DFT results

formula & space group & case & theory & remark & result \\
\hline
CF$_2$ on hydroxylated wurtzite ZnO(0001) (5.6 bridging OH/nm²) & - & coverage 0.92 per nm², reacted: split into CF (on O and Zn) and F (on Zn), 1 C-F bond opened & HSE06-D3//r²SCAN+rVV10 & not checked against measurements; the slab has an unscreened polarization field; other products may be lower & reactive adsorption energy from the gas (negative if exothermic) -3.84 eV \\
La,Sc-codoped polar orthorhombic (Pca2_1) Hf$_{0.5}$Zr$_{0.5}$O$_2$ with La on 6.25% and Sc on 6.25% of the cation sites and compensating vacancies on 3.12% of the O sites & - & unstressed, one Hf$_{14}$Zr$_{14}$La$_2$Sc$_2$O$_{62}$ SQS, uniform polarization inversion, SA-type oxygen displacement across the cation planes, Pbcm structure on the path & DFT (LDA) & not checked against measurements; the polar phase is strongly distorted & switching barrier 164.9 meV per formula unit; energy of the reversed state relative to the start, with the dopants left in place 62.5 meV per formula unit; spontaneous polarization (half the charge switched along c) 73.2 μC/cm² \\
gaseous Rh(OH)2 & - & name: dihydroxorhodium & r²SCAN-D4//ωB97X-D3(BJ) & not checked against measurements; a ground state's spin is unsure & adiabatic ionization energy 8.92 eV \\
(NH$_2$ + H)/AlN(10-10) at full coverage (one NH$_2$ atop each surface Al, one H atop each surface N) & - & band of the symmetric N-H stretch of weakly hydrogen-bonded NH2 bonded to Al (6 modes per cell), cell area 0.9 nm² & r²SCAN+rVV10 & not checked against measurements & infrared intensity (per cell, field normal to the surface) 1.7 km/mol \\
platinum (111) surface with adsorbed CH$_3$O & - & surface cell area 1.29 nm² & rev-vdW-DF2 & - & mean formation energy per adsorbate (9.3 per nm², against CH4(g), H2O(g) and H2(g)) 1.79 eV; mean formation energy per adsorbate (10.1 per nm², against CH4(g), H2O(g) and H2(g)) 1.91 eV; mean formation energy per adsorbate (10.9 per nm², against CH4(g), H2O(g) and H2(g)) 2.08 eV \\
Si(111) with an overlayer of SiO$_2$ (model 2) & - & O atom (bonded to 2 Si at 1.62 to 1.66 Å with an angle of 126°; 0.1 Å into the Si from the interface) in a stack & DFT-HSE06 & one small model of the interface & intrinsic-atomic-orbital (IAO) charge of O (ground state) -0.91 e \\
Si(100)-p(2×2) (clean, buckled dimers) & - & surface Si atom (bonded to 3 Si, and to S of the adsorbate; 0.5 Å below the adsorbate-free surface's top heavy atom) beside intact adsorbed H2S, at a coverage of 0.85/nm² & HSE06 ΔSCF on r²SCAN+rVV10 geometries & its lab check passed, but had no case like this; at best metastable, as a reacted form is lower & core-level Si 2p3/2 binding energy (from the vacuum level of the adsorbate-free surface, calibrated to one measured line) 105.04 eV; core-level Si 2p3/2 binding-energy shift (relative to the substrate's own line) 0.74 eV \\
oxygen vacancy (V_O) in amorphous InGaZnO$_4$ quenched at 270 K/ps & - & average over sites, Fermi energy at the conduction band bottom, with respect to ½O$_2$ & DFT-HSE06 & a learned potential made the glass; not checked against measurements; some of its traps are shallow in r2SCAN, and may ionise in a larger cell & formation energy (charge 0) 3.47 eV \\
α-AlF$_3$(01-12) at its fivefold-coordinated site & - & reaction Al(SCH3)* + 2 F* → Al vacancy + AlF2(SCH3)(g) at a top Al atom (originally bonded to 5 F), 1.92 nm² surface cell & RPBE//r²SCAN+rVV10 & not checked against measurements & desorption energy of the etch product 2.86 eV \\
a-InZnO (In:Zn = 1:1) & - & O atom (of a hydroxyl; neighbours Zn at 2.14 Å (which has 4 O), In at 2.19 Å (5 O), In at 2.23 Å (6 O); H at 1.022 Å; 1.02 Å from the defect) at interstitial H (charge -1; as a hydroxyl; nearest metals Zn at 2.5 Å, In at 2.6 Å, In at 2.7 Å, Zn at 2.8 Å and In at 2.8 Å) & DFT-r2SCAN & such values missed their lab check; a learned potential made the glass; it may ionize in a larger cell; metals trap two of the electrons, and in HSE06 such forms are almost never as stable as charge +1; includes a lasting rearrangement of the glass & quadrupole coupling C_Q of ¹⁷O -2.66 MHz; field-gradient asymmetry η 0.84 \\
a-SiO$_2$ with a surface OH coverage of 4.1 per nm² & - & bis(tert-butylimido)bis(dimethylamido)molybdenum adsorbed on a full inhibitor layer of acetic acid (bound by AcOH + OH* → C2H3O2* + H2O; 3.4 per nm²), 1.45 nm² supercell & transition-state theory on optB88-vdW//r²SCAN+rVV10 & not checked against measurements; one patch of a glass that a learned potential made; the slab has a lower form; with estimated vibrations & Arrhenius activation energy of molecular desorption (250 °C) 1.07 eV; log10 of the rate constant of molecular desorption in s⁻¹ (150 °C) 7.0; log10 of the rate constant of molecular desorption in s⁻¹ (250 °C) 9.4; log10 of the rate constant of molecular desorption in s⁻¹ (350 °C) 11.1 \\
gas-phase abstraction from SiCl$_4$ by atomic hydrogen to form SiCl$_3$ and HCl & - & - & CCSD(T)//ωB97X-D3(BJ) & - & reaction enthalpy at 298 K 26.5 kJ/mol \\
product complex of the gas-phase silylation Rh(acac)3 + SiH4 → Rh(SiH3)(acac)2 + Hacac & - & singlet; Hacac: acetylacetone (enol), acac: acetylacetonate & PW6B95-D3(BJ)//ωB97X-D3(BJ) & not checked against measurements & enthalpy at 298 K relative to the separated reactants -38.5 kJ/mol \\
zinc-blende GaP & F-43m & H on P's site & DFT-r2SCAN & - & unpaired electrons (charge +2) 0.0; unpaired electrons (charge 0) 0.0; unpaired electrons (charge -1) 1; unpaired electrons (charge -2) 0.0; local moment on the H atom (charge -1, in its PAW sphere) -0.01 μB \\
m-ZrO$_2$(-111) hydroxylated with 4.5 bridging OH nm⁻² & - & reaction Ru(tmm)(CO)3 → Ru(tmm)(CO)2* + CO (Ru(tmm)(CO)3 = tricarbonyl(trimethylenemethane)ruthenium) at a full inhibitor layer of 3-hexyne (bound by hexyne + H* → C6H11*; 3.0 per nm²), less one molecule per cell,, 1.33 nm² supercell & optB88-vdW//r²SCAN+rVV10 & not checked against measurements; the reference layer relaxed to a lower form; the separated products may be too high & reaction energy (from the separated reactants to the separated products) 1.47 eV \\
amorphous Si3N4 with 4.3 NH2 and 4.3 NH per nm² & - & reaction N-H* + Ru(EtCp)(dmpd) → N-Ru(EtCp)* + Hdmpd (Ru(EtCp)(dmpd) = (2,4-dimethylpentadienyl)(ethylcyclopentadienyl)ruthenium) at a full inhibitor layer of acetylacetone (enol) (bound by Hacac + NH2* → C5H7O2* + NH3; 3.4 per nm²), less one molecule per cell,, 1.16 nm² cell & rev-vdW-DF2//r²SCAN+rVV10 & not checked against measurements; a higher saddle may lie on the way; from a constrained structure, not a true saddle; its edge-sharing tetrahedra may be unusually reactive; one patch of a glass that a learned potential made; the constraint may raise the top; the slab has a lower form & transition-state energy (relative to the separated reactants) 2.17 eV; shift of the transition-state energy by the inhibitor (inhibited less uninhibited surface, each at its best site) 1.76 eV \\
O vacancy near the amorphous-Al$_2$O$_3$/bixbyite-In$_2$O$_3$(001) interface & - & 2.5 Å into the bixbyite In2O3 from interface 2, total charge 0, reaction: the O vacancy + H2 → 2 H on its cations & r²SCAN+rVV10 & one path at one site in one model; not checked against measurements & energy of the initial state relative to the neutral site alone and H2 in the gas 0.93 eV; energy of the transition state relative to the neutral site alone and H2 in the gas 1.25 eV; energy of the final state relative to the neutral site alone and H2 in the gas -0.01 eV \\
isolated Ru adatom at the B-type step of Ru(0001), triangular microfacet, with every third step-edge site occupied by Mn & - & - & transition-state theory on r²SCAN+rVV10 with PBEsol's prefactor & this method missed its lab check on barriers; the program warned about an electronic state; functionals disagree on its spin; the added element's arrangement is assumed & rate per path of descending the step by a hop (25 °C) 0.069 s⁻¹; rate per path of descending the step by a hop (100 °C) 36 s⁻¹; rate per path of descending the step by a hop (250 °C) 44000 s⁻¹; rate per path of descending the step by a hop (400 °C) 2.3e+06 s⁻¹ \\
4H-silicon carbide & - & Cr$_{C}$, 4H structure, Cr relaxed from the quasi-cubic C site to an interstitial-like position next to the vacancy, defect charge +1, 3 unpaired spins, no electron-phonon scattering, defect density 1e20 cm^-3, orientationally averaged & PBEsol (partly with r²SCAN force constants) + T-matrix and Boltzmann transport & the same calculation in r2SCAN missed its lab check on dopants that give free carriers; the defect's scattering is probably a little low; leaves out scattering by the defect's spin or reorientation; from a small supercell, whose images affect the defect strongly & reduction of the lattice thermal conductivity at 300 K 69 %; added thermal resistivity at 300 K 5.2 m K/kW \\
neutral He atom interacting with a neutral Ne atom in vacuum & - & lowest electronic state found, relative to the separated-atom limit & scalar-relativistic MP2 & the same calculation in r2SCAN missed its lab check on noble gases' repulsion below 80 eV & interaction energy (0.25 Å apart) 329.0 eV; interaction energy (0.3 Å apart) 217.9 eV; interaction energy (0.35 Å apart) 150.8 eV; interaction energy (0.4 Å apart) 108.9 eV; interaction energy (0.45 Å apart) 82.05 eV; interaction energy (0.5 Å apart) 64.47 eV \\
the reaction chain-C6* → CCCCC* + C* on Ru/Si-terminated CsCl-type RuSi(110) & - & chain-C6: a chain of bare carbon atoms & harmonic transition-state theory on rev-vdW-DF2 & this method missed its lab check on barriers; the surface itself rearranges; a much lower path may exist & log10 of the forward rate constant in s⁻¹ (200 °C) -8.3; log10 of the forward rate constant in s⁻¹ (300 °C) -4.6; log10 of the forward rate constant in s⁻¹ (400 °C) -2.0; log10 of the backward rate constant in s⁻¹ (300 °C, per site at unit coverages) 0.8 \\
neutral Rb atom interacting with a neutral Os atom in vacuum & - & head-on impact, CM-frame energies, lowest electronic state obtained & scalar-relativistic MP2 & not checked against measurements & distance of closest approach (at 300 eV) 0.942 Å; distance of closest approach (at 1000 eV) 0.698 Å; distance of closest approach (at 3000 eV) 0.513 Å \\
gas-phase dissociation Si(O)MeCl⁺ → SiMeCl⁺ + O & - & - & ωB97M-V//ωB97X-D3(BJ) & not checked against measurements & dissociation energy at 0 K 4.57 eV \\
polar orthorhombic (Pca21) Hf0.25Zr0.75O2 with Y on 12.5% of the cation sites and compensating vacancies on 3.12% of the O sites & - & stress-free, one quasi-random Zr21Hf7Y4O62 cell & DFT-HSE06 & not checked against measurements; a more distorted form of the stress-free polar phase is lower & mean optical permittivity 4.46 \\